| formula | symmetry | method | static relative permittivity |
|---|---|---|---|
| Ag3Sn2Ge3P6 | I-43m | DFT-r2SCAN | 23.8 |
| rhombohedral praseodymium formate | R3m | DFT-r2SCAN | 6.7 |
| tetragonal Tl₅Se₂Br | I4/mcm | r²SCAN and r²SCAN+rVV10 | 37.7 |
| orthorhombic lead uranate | Pbcm | DFT-r2SCAN | 34.4 |